Calculated properties

| formula | method | remark | result |
|---|---|---|---|
| HgI2/Sb2Te2Se heterobilayer | r²SCAN+rVV10 with HSE06 band edges | this method failed a lab check: barrier for holes | band offset VBM(bottom layer) − VBM(top layer) 1.195 eV |
| Al(110) contact to 1L MoSSe (S side down) | r²SCAN+rVV10 with HSE06 band edges | this method failed a lab check: a barrier's change between two contacts, against spectra | barrier height ΦBn 0.277 eV; barrier height ΦBp 1.67 eV |
| film of cubic CdS(110) on Cu2O(110) | r²SCAN+rVV10 with HSE06 band edges | - | band offset VBM(film) − VBM(substrate) -0.82 eV; band offset CBM(film) − CBM(substrate) -0.66 eV |
| Te(10-10) covered by Cr(100) | r²SCAN+rVV10 | - | d_min (film–substrate) 2.64 Å; interface dipole potential -0.69 eV |
| Fd-3m PrMg2(110) on P4/mmm TaRu(101) | r²SCAN+rVV10 | - | ideal work of separation (W_sep) 2.83 J m⁻²; d_min (film–substrate) 2.80 Å; contact potential difference Φ(film) − Φ(substrate) -1.50 eV |
| cubic TaN(100) covered by cubic ZrO2(111) (distorted by relaxation) | r²SCAN+rVV10 | this method missed its lab check | out-of-plane static permittivity of the film's bulk crystal 37.8; bulk-crystal electronic permittivity of the film material in the film's out-of-plane direction 5.33 |
| WSi2 on a Si(110) substrate, with Pt segregated at the interface | r²SCAN with HSE06 band edges | this method failed its lab check | barrier height ΦBn 0.77 eV; barrier height ΦBp 0.35 eV |
| La0.7Be0.3O1.35 on a SiGe substrate | dielectric-dependent PBE0 | a learned potential made the glass; this method failed its lab check | calculated insulator band gap 5.675 eV |
| F-43m BeSe(110) on F-43m CdTe(110) | r²SCAN+rVV10 | - | ideal work of separation (W_sep) 0.20 J m⁻²; d_min (film–substrate) 2.56 Å; interface dipole potential 0.31 eV |
| NiSi(001) covered by Mo5Si3(100) | r²SCAN+rVV10 | - | ideal work of separation (W_sep) 4.11 J m⁻²; d_min (film–substrate) 2.42 Å; contact potential difference Φ(film) − Φ(substrate) -0.17 eV |
| MgAu on a Si(111) substrate | r2SCAN | - | energy per unit interface area 0.70 J m⁻² |
| In(101)/Al-terminated Nb2AlC(0001) (211 MAX structure) interface | r²SCAN+rVV10 | - | separation work 1.80 J m⁻²; W_adh (upper limit 2 × metal surface energy) 1.03 J m⁻²; angle of contact 0 °; equilibrium interfacial distance d0 2.56 Å |